First-principles data

* ordered Sn0.25Si0.375Ge0.375 in Pm, No. 6, superlattice with a 1 + 1 repeat: GFN1-xTB (tight binding) bulk elastic modulus 74 GPa
* HfZrCN in Pm, 2 + 2 superlattice: WC ΔEf -1.63 eV/atom
* ordered Sn0.25Ge0.75S in Pm, No. 6: PBEsol ΔEf -0.31 eV/atom
* lutetium gold tin germanide Lu2Au2SnGe in P3m1, No. 156, superlattice with a 2 + 2 repeat: PET-OMAD-S (machine-learned potential) ΔEf -0.77 eV/atom
* ruthenium platinum nickel silicide RuPtNi2Si4 in Pm, No. 6, superlattice with a 2 + 2 repeat: PBE crystallographic density Dx 8.108 g/cm3, average nearest-neighbor distance ⟨dNN⟩ 2.357 Å, a 5.495 Å, lattice parameter b 3.230 Å, cell length c 12.14 Å, angle between the a and c axes of the conventional cell 90.06 °
* NaAlS2 in P3m1: PBE+D3(BJ) calculated band gap 0.48 eV
* TaNbSi2C4 in P3m1, 1 + 1 superlattice: rSCAN density of states N(E) averaged over approximately EF ± 0.4 eV 0.341 states/eV per atom
* platinum nickel palladium silicide Pt2NiPdSi2 in P-4m2, No. 115, superlattice with a 2 + 2 repeat: LDA calculated band gap 0.00 eV